First-principles data

| Formula | Symmetry | System | Method | Remark | Result |
|---|---|---|---|---|---|
| CuAg3P4Se4 | Pm | - | DFT (r2SCAN) | - | average bond length from Cu to its 4 closest atoms 2.380 Å; average bond length from Ag to its 4 closest atoms 2.607 Å |
| ScAlN2 | Pm | neutral Al vacancy (site 4 of 4), 32-atom cell, from the pure elements | DFT (r2SCAN) | - | ΔEf 8.52 eV |
| ZnAgPd3 | C2/m, No. 12 | Cd_Ag center, 1 in 6 | r2SCAN+D3(BJ)+SOC | - | electronic density of states near the Fermi level (within about 0.4 eV) 0.376 states/eV per atom |
| In2Y6N | Fm-3m, No. 225 | - | DFT (PBEsol) | - | average volume per atom 24.5 Å3/atom |
| Hf5S8Se2 | - | neutral Se_S center (site 2 of 4) in a sheet, 30-atom cell, from the pure elements | PET-OMat-S (machine-learned potential) | - | ΔEf 0.38 eV |
| Ta2Zr3HfN6 | Cm, No. 8 | neutral Hf_Ta center (site 1 of 2), 36-atom cell, from the pure elements | DFT (r2SCAN) | doubtful | ΔEf -1.29 eV |
| Au2InSb | Pm, No. 6 | Cd_In center, 1 in 8 | DFT (r2SCAN) | - | a 4.127 Å; lattice parameter b 3.934 Å; unit cell dimension c 5.600 Å; mean distance between the dopant and its 6 nearest neighbours 2.881 Å; relative change in volume per atom -0.284 % |
| Hf2FeCu | P4/mmm | (110) surface, 4.4 Å film | DFT (r2SCAN) | - | workfunction 4.04 eV |
| Bi3Te4 | - | 2D sheet | DFT (PBEsol) | - | workfunction 4.36 eV |
| Al3CoTi4 | Cm, No. 8 | (010) face, 6.0 Å film | HISS | doubtful: the cells may differ in a second way, such as a distortion that only some of them made, so their differences needn't come from the stated change | workfunction 3.84 eV |
| PtRhSr2N | P4/mmm, No. 123 | - | DFT (r2SCAN) | - | electronic density of states near the Fermi level (within about 0.4 eV) 0.339 states/eV per atom |
| FeCaPN | P4/nmm, No. 129 | - | DFT (PBEsol) | - | electronic density of states near the Fermi level (within about 0.4 eV) 0.379 states/eV per atom |
| In8Se | I4/mmm, No. 139 | (100) face, 11.3 Å film | hybrid DFT (HSE06) | doubtful: it includes the strain energy of another functional's geometry | surface energy 0.33 J/m2 |
| In3Y4Mg | I4/mmm, No. 139 | (100) face, 5.2 Å film | N12 | doubtful: it includes the strain energy of another functional's geometry | surface energy 1.16 J/m2 |
| Ga6P4AsSb | Pm | neutral Sb-on-Ga antisite (site 1 of 6), 24-atom cell | DFT (PBEsol) | - | computed occupied-unoccupied gap 0.000 eV |
| Bi2Se3O10 | C2/c | In substituting for Se (4-fold site), 1 in 6 | DFT (r2SCAN) | - | mean distance between the dopant and its 4 nearest neighbours 2.154 Å; relative change in volume per atom 1.975 % |